Formula	Space group	Case	Theory	DOS within ~0.2 eV of E$_F$ [states/eV per atom]
SrIr$_2$	Fd$\bar{3}$m, #227	(001) biaxial strain, ε = +1.5%	DFT-LDA	1.076